Computed values

We ran WC on NaCuAs [#194] (remark: doubtful: it includes the strain energy of another functional's geometry) and found that its ΔE_f is -0.2 eV atom⁻¹.
We ran PBEsol on PdNiGe2 [#31] and found that its ΔE_f is -0.4 eV atom⁻¹.
We ran PBEsol on CdAl2Se2Te2 [#40] (C2-ordered, unlike-pair fraction 50%) and found that its ΔE_f is -0.5 eV atom⁻¹.
When MoPtS4 [#10] is calculated with PBE+D3(BJ), the ΔE_f is -0.4 eV atom⁻¹.
We ran MACE-MPA-0 (machine-learned potential) on LuTiAl2O6 [#123] and found that its ΔE_f is -2.8 eV atom⁻¹.
We ran r2SCAN on Ba2GdSbO6 [#225] (remark: doubtful: it includes the strain energy of another functional's geometry) and found that its ΔE_f is -2.9 eV atom⁻¹.
When OsNBr [#187] is calculated with rVV10, the ΔE_f is 0.9 eV atom⁻¹.
We ran r2SCAN on Au2Cu2In3Sn [#25] and found that its ΔE_f is -0.1 eV atom⁻¹.
When Rb2TaNbO6 [P4/mmm] is calculated with r2SCAN, the ΔE_f is -2.7 eV atom⁻¹.
We ran PET-OMat-S (machine-learned potential) on KCrSe2 [#166] and found that its ΔE_f is -0.8 eV atom⁻¹.
When NiC3P4 [#121] is calculated with PBEsol, the ΔE_f is 0.3 eV atom⁻¹.
When Ta2ZrC3 [#164] is calculated with PBE, the ΔE_f is -0.8 eV atom⁻¹.
When AgCuHgI4 [#16] is calculated with PBE+D3, the ΔE_f is -0.4 eV atom⁻¹.
When HgP4 [#14] is calculated with AM05 (remark: doubtful: it includes the strain energy of another functional's geometry), the ΔE_f is 0.0 eV atom⁻¹.
When C14 TiZn2 [#194] is calculated with PET-OMat-S (machine-learned potential), the ΔE_f is -0.2 eV atom⁻¹.
When ordered PtS1.25Se0.75 [#8] is calculated with revPBE (remark: doubtful: it includes the strain energy of another functional's geometry), the ΔE_f is -0.3 eV atom⁻¹.
We ran PBE on B4N3Sb [#8] and found that its ΔE_f is -0.3 eV atom⁻¹.
We ran MACE-MPA-0 (machine-learned potential) on FeCu2PtNi4 [P4mm] and found that its ΔE_f is 0.0 eV atom⁻¹.
We ran PBEsol on In2AlN2As [Pm] and found that its ΔE_f is -0.1 eV atom⁻¹.
We ran PBEsol on ordered GaSb0.75As0.25 [#156] (remark: doubtful: it includes the strain energy of another functional's geometry) and found that its ΔE_f is -0.1 eV atom⁻¹.
When In3Ga2AlAs6 [P3m1] is calculated with PET-MAD-S 1.6 (machine-learned potential), the ΔE_f is -0.4 eV atom⁻¹.
We ran PET-MAD-S 1.6+D3(BJ) (machine-learned potential) on W4S5Se3 [Cm] (Cm order with 35% unlike pairs) and found that its ΔE_f is -0.9 eV atom⁻¹.
When Ta4CN [#147] is calculated with PBEsol, the ΔE_f is -0.9 eV atom⁻¹.
We ran PBEsol on CoRu [#156] and found that its ΔE_f is 0.2 eV atom⁻¹.